[r2SCAN] amorphous Ga-Zn-O with Ga:Zn = 2:1, Ga atom (neighbours O at 1.83, 1.85 and 1.95 Å; H at 1.52 Å; nearest metal Ga at 2.72 Å; 1.52 Å from the defect) at an O vacancy holding one H (charge -1; as H on metal; the missing O was bonded to 3 Ga; nearest metals Ga at 1.6 Å, Ga at 1.7 Å, Ga at 2.2 Å, Zn at 3.3 Å and Ga at 3.5 Å) (remark: such values missed their lab check; a learned potential made the glass; metals trap two of the electrons): quadrupole coupling C_Q of ⁷¹Ga = -34.1 MHz, field-gradient asymmetry η = 0.80
[HSE06 on r²SCAN geometries] amorphous phase of In-Ga-Zn-O with 2:3:1 cation stoichiometry, Ga atom (bonded to 4 O; 2.82 Å from the defect) at interstitial H (charge +1; as a hydroxyl; nearest metals Ga at 2.5 Å, In at 2.6 Å, Zn at 2.7 Å, In at 2.8 Å and Ga at 2.8 Å) (remark: such values missed their lab check; a learned potential made the glass; the sign means little, as η is near 1): quadrupole coupling C_Q of ⁷¹Ga = -22.3 MHz
[LAK on r²SCAN geometries] amorphous phase of In-Ga-Zn-O with 1:4:1 cation stoichiometry, Ga atom (bonded to 4 O; to 5 O without the defect; 2.77 Å from the defect) at interstitial H (charge -1; as H on metal; nearest metals Ga at 1.6 Å, Zn at 2.4 Å, Ga at 2.8 Å, Zn at 2.9 Å and Ga at 3.0 Å) (remark: such values missed their lab check; a learned potential made the glass; usually not the lowest form at this charge): quadrupole coupling C_Q of ⁷¹Ga = -18.3 MHz
[LAK on r²SCAN geometries] Ga₂O₃ in the amorphous state, Ga atom (bonded to 5 O at 1.88 to 1.92 Å), no defects, quench #5 (remark: such values missed their lab check; a learned potential made the glass): quadrupole coupling C_Q of ⁷¹Ga = 13.8 MHz
[LAK on r²SCAN geometries] amorphous phase of In-Ga-Zn-O with 1:3:2 cation stoichiometry, Ga atom (bonded to 5 O at 1.88 to 2.09 Å), no defects, quench #6 (remark: such values missed their lab check; a learned potential made the glass): quadrupole coupling C_Q of ⁷¹Ga = -13.7 MHz
[r²SCAN with semicore states] amorphous Ga-Zn-O with Ga:Zn = 5:1, Ga atom (bonded to 5 O at 1.90 to 1.96 Å) (the higher in coupling of 2 such), no defects, quench #4 (remark: such values missed their lab check; a learned potential made the glass): quadrupole coupling C_Q of ⁷¹Ga = 21.2 MHz
[r²SCAN with semicore states] amorphous In-Ga-O with In:Ga = 1:5, Ga atom (bonded to 5 O at 1.86 to 2.05 Å), no defects, quench #3 (remark: such values missed their lab check; a learned potential made the glass): quadrupole coupling C_Q of ⁷¹Ga = -16.4 MHz
[HSE06 on r²SCAN geometries] amorphous In-Ga-O with In:Ga = 1:2, Ga atom (bonded to 5 O; 3.65 Å from the defect) at interstitial H (charge +1; as a hydroxyl; nearest metals Ga at 2.4 Å, In at 2.8 Å, Ga at 2.8 Å, In at 3.0 Å and Ga at 3.1 Å) (remark: such values missed their lab check; a learned potential made the glass): quadrupole coupling C_Q of ⁷¹Ga = 18.9 MHz
[r2SCAN] amorphous Ga-Zn-O with Ga:Zn = 1:1, Ga atom (bonded to 4 O; 3.62 Å from the defect) at an O vacancy (charge +2; the missing O was bonded to 1 Ga and 2 Zn; nearest metals Zn at 2.5 Å, Zn at 2.5 Å, Ga at 2.8 Å, Ga at 3.1 Å and Ga at 3.4 Å) (remark: such values missed their lab check; a learned potential made the glass; includes a lasting rearrangement of the glass): quadrupole coupling C_Q of ⁷¹Ga = -14.9 MHz, field-gradient asymmetry η = 0.61